## amorphous HfO2 surface with an OH density of 6.7 nm⁻², reaction [CHO2]* + Hf(NMe2)4 → NMe2* + [CHO2]Hf(NMe2)3* (Hf(NMe2)4 = tetrakis(dimethylamido)hafnium) at a full inhibitor layer of HCOOH (bound by HCOOH + OH* → CHO2* + H2O; 6.7 per nm²), less one molecule per cell,, 1.19 nm² periodic slab, gas held at 10 Pa
transition-state theory on HSE06-D3(BJ)//r2SCAN+rVV10 results
remark: not checked against measurements; from a constrained structure, not a true saddle; one patch of a glass that a learned potential made; the product can fall back, so it assumes a further step that takes 1 s; with estimated vibrations
log10 of the site-normalized net reaction rate in s⁻¹ at 250 °C, with competing channels neglected: -6.0
log10 of the site-normalized net reaction rate in s⁻¹ at 350 °C, with competing channels neglected: -8.4